Computed values

Task: estimate the r2SCAN+rVV10 result for ZrSnSe$_{2}$S$_{2}$ (P2/m, no. 10) (2 + 2 superlattice).
Answer: average DOS within approximately ±0.4 eV of the Fermi level 0.133 states/eV per atom

Q: What does DFT-LDA give for Ga$_{2}$NP (P3m1, no. 156)?
A: The average DOS within approximately ±0.4 eV of the Fermi level is 0.079 states/eV per atom.

Task: estimate the r2SCAN+rVV10 result for La$_{2}$MnCoSi$_{2}$ (P-4m2, no. 115) (remark: doubtful: the average over energy may be far from the value at the Fermi level itself, and can even change the other way).
Answer: average DOS within approximately ±0.4 eV of the Fermi level 0.785 states/eV per atom

Task: estimate the r2SCAN meta-GGA result for copper (Fm-3m, no. 225).
Answer: average DOS within approximately ±0.4 eV of the Fermi level 0.284 states/eV per atom

Q: What does RPBE give for Cu2MnSnSe2S2 (P-421m) (2 + 2 superlattice)?
A: The average DOS within approximately ±0.4 eV of the Fermi level is 0.193 states/eV per atom, the near-E$_{F}$ spin polarization is 11.18 % and the largest atomic spin magnetic moment is 4.052 μ_B.

Q: What does DFT (PBEsol) give for PdIrCo4Pt2 (P2/m) (1 + 1 superlattice)?
A: The average DOS within approximately ±0.4 eV of the Fermi level is 1.196 states/eV per atom, the near-E$_{F}$ spin polarization is -48.28 % and the largest atomic spin magnetic moment is 1.893 μ_B.

Q: What does MS2 give for WRe$_{3}$ (P-6m2, no. 187)?
A: The average DOS within approximately ±0.4 eV of the Fermi level is 0.950 states/eV per atom.

Task: estimate the r2SCAN meta-GGA result for CoNiSi4 (P4/mmm).
Answer: average DOS within approximately ±0.4 eV of the Fermi level 0.176 states/eV per atom